Within GFN1-xTB (tight binding), orthorhombic NbW3Se8 in No. 25 (under uniaxial strain of +2.4% in the [100] direction) is found to have a density of states within about 0.4 eV of the Fermi level of 0.307 states/eV per atom, an energy relative to the unstrained cell of 4.757 meV/atom and a uniaxial stress, positive in tension of 3.260 GPa.